Task: estimate the PBE+D3(BJ) result for a 2D form of VS2 (vanadium disulfide) in P-3m1 (number of layers: 1).
Answer: mean nearest-neighbour distance 2.338 angstrom, vertical height h between the lowest and highest atoms 2.953 angstrom and a-axis lattice constant 3.140 angstrom

Task: estimate the DFT (PBEsol) result for Y-site La (10-fold site) in Y5Ir3 in P4/ncc (substituted fraction x = 1/20) (remark: doubtful: it includes the strain energy of another functional's geometry).
Answer: ΔE_sub 0.53 eV

Q: What does PW91 give for the (11-20) surface of Pb4SnSe4Te in R3m (film thickness 8.7 Å) (remark: doubtful: it includes the strain energy of another functional's geometry)?
A: The surface formation energy is 0.25 J/m2.

Task: estimate the DFT (PBEsol) result for CdHgSSe in P3m1.
Answer: a-axis lattice constant 4.236 angstrom and unit-cell parameter c 6.911 angstrom

Task: estimate the MACE-MPA-0 (machine-learned potential) result for the (110) surface of V2CN in P4/mmm (film thickness 6.2 Å).
Answer: surface formation energy 1.21 J/m2

Task: estimate the PET-MAD-S 1.6 (machine-learned potential) result for CdSb4 in P21/c.
Answer: incompressibility 32 GPa

Q: What does PET-OMat-S (machine-learned potential) give for the (11-20) surface of SiC3 in R3m (film thickness 8.5 Å)?
A: The surface formation energy is 1.87 J/m2.

Q: What does DFT-LDA give for a neutral Mo-site vacancy (next to 3 S and 3 Se) in ordered MoS0.5Se1.5 in P3m1 (24 atoms/cell)?
A: The M_tot per cell is 0.000 Bohr magnetons and the largest single-site spin moment (m_max) is 0.000 Bohr magnetons.